Computed values

Formula & Symmetry & Method & Result & experiment \\
\hline
Al3InSb4 & P-43m, No. 215 & r²SCAN+rVV10 & theoretical density 4.66 g/cc; decomposition energy ΔEd (compound minus competing phases) 6 meV/atom; atomisation energy per atom 3.36 eV atom⁻¹ & - \\
AlRh5Mg2B2 & P4/mbm, No. 127 & r2SCAN meta-GGA & theoretical density 8.04 g/cc; decomposition energy ΔEd (compound minus competing phases) -58 meV/atom; atomisation energy per atom 5.42 eV atom⁻¹; DOS(EF) 0.25 per eV per atom & - \\
Ta2Si & I4/mcm, No. 140 & r2SCAN meta-GGA & theoretical density 13.48 g/cc; decomposition energy ΔEd (compound minus competing phases) -4 meV/atom; atomisation energy per atom 7.47 eV atom⁻¹; DOS(EF) 0.47 per eV per atom & density 13.554 g/cm³ (X-ray) \\
Sc4In2O9 & P-3c1 & r2SCAN meta-GGA & theoretical density 5.09 g/cc; atomisation energy per atom 6.25 eV atom⁻¹ & - \\
chalcopyrite MgSiAs2 & - & r²SCAN+rVV10 & theoretical density 3.62 g/cc; decomposition energy ΔEd (compound minus competing phases) -21 meV/atom; atomisation energy per atom 3.60 eV atom⁻¹ & - \\
AgNbHf & P4/nmm, No. 129 & r2SCAN meta-GGA & theoretical density 11.17 g/cc; decomposition energy ΔEd (compound minus competing phases) -4 meV/atom; atomisation energy per atom 5.31 eV atom⁻¹; DOS(EF) 0.78 per eV per atom & - \\
Si2Se & Cmcm & r²SCAN+rVV10 & theoretical density 3.27 g/cc; decomposition energy ΔEd (compound minus competing phases) 53 meV/atom; atomisation energy per atom 4.31 eV atom⁻¹ & - \\
PdAs2 & Pa-3, No. 205 & r2SCAN meta-GGA & theoretical density 7.76 g/cc; decomposition energy ΔEd (compound minus competing phases) -97 meV/atom; atomisation energy per atom 3.62 eV atom⁻¹; DOS(EF) 0.15 per eV per atom & density 7.94 g/cm³ (pyrite, 298 K) \\